Simulation summary

## monoclinic ZrMoSe4 (Cm)
LDA results
electronic DOS in a window of about ±0.4 eV centered on the Fermi energy: 0.377 states/eV per atom

## NaSrBi (P-62m)
PBEsol+D3(BJ) results
remark: doubtful: it includes the strain energy of another functional's geometry
E_form: -0.77 eV atom⁻¹

## orthorhombic ordered Sn0.6Si0.4 (Imma), neutral Sn-on-Si antisite (site 1 of 2), cell size N_atoms = 30
r²SCAN+rVV10 results
electronic DOS in a window of about ±0.4 eV centered on the Fermi energy: 0.077 states/eV per atom

## trigonal ordered Sn0.25Ge0.3125Si0.4375 (P3m1), neutral Si-site vacancy (site 2 of 7), cell size N_atoms = 48
HSE results
remark: doubtful
net spin magnetization integrated over the cell: 0.000 μ_B

## trigonal Cd3Hg3S4Te2 (P3m1), neutral S-site vacancy (site 1 of 4), cell size N_atoms = 48
r²SCAN results
average outward relaxation of the first-neighbor shell around the defect: -0.264 angstrom
maximum atomic displacement in the host lattice: 0.850 angstrom

## tetragonal CaIr2SiGe (100) surface (I4mm), 4.1 Å slab
LDA results
electronic DOS in a window of about ±0.2 eV centered on the Fermi energy: 0.658 states/eV per atom

## Sr2Pd5P2 (P4/mmm), neutral Sr vacancy (16-fold site), 36-atom cell
rev-vdW-DF2 results
electronic DOS in a window of about ±0.4 eV centered on the Fermi energy: 0.443 states/eV per atom

## Cu13Zn3 (P-6m2), Li substituting for Zn (site 1 of 2), 1 in 9
r²SCAN results
length of lattice vector a: 5.108 angstrom
lattice parameter c: 8.326 angstrom
⟨dNN⟩ (dopant site, 12-fold coordination): 2.557 angstrom
change in average atomic volume: -0.214 %

## MgTa2O6 (P42/mnm), Sb substituting for Ta, 1 in 8
r²SCAN results
remark: doubtful
substitutional energy: 5.42 eV

## Ca2AgCu3Sn4 (C222), Y substituting for Ca, 1 in 6
r²SCAN results
length of lattice vector a: 6.206 angstrom
lattice parameter b: 6.242 angstrom
lattice parameter c: 11.15 angstrom
⟨dNN⟩ (dopant site, 16-fold coordination): 3.440 angstrom
change in average atomic volume: -0.667 %

## cubic Sr3Nb4O12 (Im-3), substitutional Ta on the Nb site, substitution level 1/8
LDA results
electronic DOS in a window of about ±0.4 eV centered on the Fermi energy: 0.173 states/eV per atom

## monoclinic ordered Pt5In2.5Ga0.5 (P2/m)
LDA results
electronic DOS in a window of about ±0.4 eV centered on the Fermi energy: 0.327 states/eV per atom

## rhombohedral bismuth iron oxide, substitutional Mn on the Fe site, substitution level 1/6
r²SCAN results
substitutional energy: -0.85 eV

## hexagonal KAuCl2 (P6_3/mmc), substitutional Te on the Cl site, substitution level 1/16
rMGGAC results
net spin magnetization integrated over the cell: 0.958 μ_B
maximum atom-resolved spin moment: 0.421 μ_B

## monoclinic ordered AlAs0.375Sb0.625 (Pm), substitutional Bi on the Sb site (site 2 of 4), substitution level 1/20
HSE results
calculated largest energy gap near the Fermi level: 1.359 eV
calculated energy separation between the highest filled and lowest empty states: 1.359 eV

## monoclinic Sc5SiS5 (100) surface (C2/m), 16.5 Å slab
r²SCAN+D3(BJ) results
surface energy: 1.80 J/m^2